DFT results

Crystal, System, Theory, Remark, Mixing enthalpy ΔH_mix with respect to Bi3SbSe3Te3 and As3SbSe3Te3 in the same 2D structure [meV per atom]
BiAs2SbSe3Te3, sheet, revPBE, doubtful: it includes the strain energy of another functional's geometry, 7.080